{"formula": "trigonal Al4AsNP2", "sg": "P3m1, #156", "xc": "r²SCAN", "remark": "doubtful: the gap is so narrow that the bands may be inverted", "direction-averaged hole mass mh (harmonic mean) [m0]": 0.342}
{"formula": "orthorhombic N6SSb4", "sg": "Pnnm, #58", "xc": "GGA-PBEsol", "direction-averaged hole mass mh (harmonic mean) [m0]": 2.105, "shear modulus (VRH average) [GPa]": 14.96, "isotropic Young's modulus in the Voigt–Reuss–Hill (VRH) scheme [GPa]": 38.67, "Hill-averaged Poisson ratio": 0.292, "polycrystalline longitudinal sound velocity [km/s]": 3.444}
{"formula": "hexagonal ClHOSr", "sg": "P63mc, #186", "case": "+2.25% biaxial strain in the (11-20) plane, other dimensions held", "xc": "MS-PBEl", "remark": "doubtful", "direction-averaged hole mass mh (harmonic mean) [m0]": 2.455}
{"formula": "Ruddlesden-Popper Sr2SnO4", "sg": "I4/mmm", "case": "at 1.5 GPa", "xc": "vdW-DF-cx", "direction-averaged hole mass mh (harmonic mean) [m0]": 1.335}
{"formula": "monoclinic C5FeO5", "sg": "C2/c, #15", "case": "at 8 GPa", "xc": "LDA", "remark": "doubtful", "direction-averaged hole mass mh (harmonic mean) [m0]": 2.820}
{"formula": "C4H6N6O3", "sg": "C2/c", "case": "at 2 GPa", "xc": "rVV10", "remark": "doubtful", "direction-averaged hole mass mh (harmonic mean) [m0]": 4.002}
{"formula": "rhombohedral AsBrC", "sg": "R3m, #160", "case": "-1.5% biaxial strain in the (0001) plane, other dimensions held", "xc": "rVV10", "direction-averaged hole mass mh (harmonic mean) [m0]": 0.861, "strain-induced change in total energy [meV per atom]": 0.937, "average in-plane stress (σxx + σyy)/2 (tensile > 0) [GPa]": -0.369}
{"formula": "trigonal BaBr6LaNa", "sg": "P3, #143", "case": "-0.5% biaxial strain in the (0001) plane", "xc": "GGA-PBEsol", "remark": "doubtful", "direction-averaged hole mass mh (harmonic mean) [m0]": 0.809}
{"formula": "triclinic C14H14Cl2HgN2O", "sg": "P-1, #2", "xc": "PBEsol+D3(BJ)", "remark": "doubtful", "direction-averaged hole mass mh (harmonic mean) [m0]": 3.019}
{"formula": "rhombohedral Br6PdSr", "sg": "R-3m, #166", "xc": "r²SCAN", "direction-averaged hole mass mh (harmonic mean) [m0]": 1.987}
{"formula": "monoclinic Ag2CuFrTe2", "sg": "C2/m, #12", "xc": "GGA-PBEsol", "direction-averaged hole mass mh (harmonic mean) [m0]": 0.468, "shear modulus (VRH average) [GPa]": 6.65, "isotropic Young's modulus in the Voigt–Reuss–Hill (VRH) scheme [GPa]": 17.10, "Hill-averaged Poisson ratio": 0.286, "polycrystalline longitudinal sound velocity [km/s]": 1.971}
{"formula": "orthorhombic S", "sg": "Cmcm, #63", "case": "at 1.5 GPa", "xc": "HSE06+D3", "remark": "doubtful", "direction-averaged hole mass mh (harmonic mean) [m0]": 0.695}
{"formula": "trigonal F6GaInPb", "sg": "P312, #149", "xc": "r²SCAN", "direction-averaged hole mass mh (harmonic mean) [m0]": 1.565, "median photon energy hν for optical transitions [eV]": 7.413}
{"formula": "trigonal Cl6HgKTl", "sg": "P312, #149", "xc": "GGA-PBEsol", "remark": "doubtful", "direction-averaged hole mass mh (harmonic mean) [m0]": 3.097}
{"formula": "Y3Ta2N5O2", "sg": "I4/mmm", "case": "at 5 GPa", "xc": "r²SCAN", "remark": "doubtful", "direction-averaged hole mass mh (harmonic mean) [m0]": 0.250}
{"formula": "orthorhombic Ga3In2P5", "sg": "Imm2, #44", "case": "+1.6% biaxial strain in the (100) plane", "xc": "r2SCAN+D4", "direction-averaged hole mass mh (harmonic mean) [m0]": 0.236, "strain-induced change in total energy [meV per atom]": 6.053, "average in-plane stress (σxx + σyy)/2 (tensile > 0) [GPa]": 2.696}